First-principles data

aqueous [GaF(OH)(H2O)4]⁺, octahedral, singlet; ωB97M-V/SMD//B3LYP-D4 with no outer waters; IAO charge on Ga: 1.38 e; intrinsic atomic orbital (IAO) partial charge of the F ligand: -0.66 e; average intrinsic atomic orbital (IAO) charge per coordinated water molecule: 0.21 e; q_IAO(OH ligand): -0.56 e; charge of the most positive hydrogen atom in the intrinsic atomic orbital basis: 0.445 e
amorphous Si3N4 with 4.3 NH2 and 4.3 NH per nm², inhibitor layer of trimethoxy(phenyl)silane (bound by SiPh(OMe)3 + H* → SiC8H11O2* + CH4O), 1.16 nm² cell; optB88-vdW//r2SCAN+rVV10 (remark: r2SCAN+rVV10 missed its lab check on layers' densities and losses; one patch of a glass that a learned potential made; the slab has a lower form; this layer may not form); θ_sat, until sites run out or further molecules gain over 0.5 eV less than the first: 1.7 molecules per nm²
the gas-phase ion-pair formation e⁻ + CoCl(CO) → Co(CO)⁺ + Cl⁻ + e⁻; PBE0-D3(BJ)//ωB97X-D3(BJ) (remark: not checked against measurements); thermodynamic threshold energy at 0 K: 8.01 eV
pristine W(110), C atom (in C6H13S; bonded to 2 H and 2 C; C-C 1.52 to 1.53 Å) of reacted HexSH (split into C6H13S (on W) and H (on W)), adsorbed at an areal density of 0.88/nm²; PBEsol ΔSCF on r2SCAN+rVV10 geometries (remark: its lab check passed, but had no case like this; other products may be lower); E_B(C 1s) (E_F = 0, calibrated to one experimental line): 285.18 eV
hydroxylated monoclinic ZrO2(-111), with 4.5 bridging OH per nm², reaction C4H12NOSi* + H2O → C4H13NOSi + OH* at a full inhibitor layer of bis(dimethylamino)dimethylsilane (bound by SiMe2(NMe2)2 + H* → SiC4H12N* + C2H7N; 2.3 per nm²), 1.33 nm² cell, gas at 10 Pa; transition-state theory on r2SCAN+rVV10 (remark: this method missed its lab check on layers' densities and losses; a higher saddle may lie on the way); Arrhenius parameter E_a for the rate constant from the adsorbed state at 250 °C: 1.43 eV; lg(A/s⁻¹) for the forward reaction of the adsorbed reactant, T = 250 °C: 12.7; log10 of the first-order rate constant for reaction of the adsorbed species, in s⁻¹, at 250 °C: -1.1; log10(k_−1/s⁻¹) for the reverse step at 250 °C: 3.8; base-10 logarithm of the reactive sticking coefficient, 250 °C: -8.6
clean AlAs(110), reaction AsH2C(CH3)3(g) → AsHC(CH3)3* + H* (dissociative adsorption; AsHC(CH3)3 goes to the Al atom and H to the As atom) at two bonded surface atoms (bare Al and bare As), 1.36 nm² cell; r2SCAN+rVV10 (remark: this method missed its lab check on barriers); ΔE‡ (from the adsorbed state): 1.22 eV; apparent activation energy (TS relative to the separated reactants): 0.05 eV; ΔE‡_rev: 0.86 eV
monocation [Sn(OH)3(H2O)3]⁺ in water solution, octahedrally coordinated, singlet spin state; B3LYP-D4/C-PCM with no outer waters; shortest Sn–O(hydroxo) bond distance: 1.993 angstrom; longest Sn–OH bond length: 2.007 angstrom; r_min(Sn–O_water): 2.226 angstrom; greatest tin–oxygen bond length to an aqua ligand: 2.246 angstrom
ZnInGaO4 (R3m), Au-on-In substitution, ordered approximant, net defect charge +2 e; GGA-PBEsol (remark: its small supercell probably lowers the symmetry); on-site force constant of Au along the softest direction: 34.9 eV/Å²; intermediate principal on-site spring constant k_mid of gold: 44.6 eV/Å²; on-site IFC of Au (stiffest axis): 44.7 eV/Å²